First-principles data

Crystal & Symmetry & System & Functional & Remark & γ$_{surf}$ [J/m²] & expt. \\
\hline
GaAl2P3 & C2221 & (110) surface, 10.4 Å film & MACE-MPA-0+D3(BJ) (machine-learned potential) & - & 1.77 & - \\
hcp Sn & P63/mmc & (11-20) surface, 6.7 Å film & PET-MAD-S 1.6 (machine-learned potential) & doubtful & 0.09 & Sn (I41/amd): mean surface energy = 0.68 J/m² (solid at melting point) \\